Simulation summary

At the B3LYP-D4/C-PCM with 12 explicit outer waters level, aqueous [Zn(C2H3N)(H2O)5]²⁺ (octahedral, singlet, ligand bound by 1 N; ligand, in any protonation state: acetonitrile) shows an average Zn–N bond distance to the ligand of 2.144 Å, a d_avg(Zn–OH₂) of 2.143 Å, a no. of H-bonds donated to outer H₂O of 10 and a number of hydrogen bonds donated to the solute by outer-shell water molecules of 4.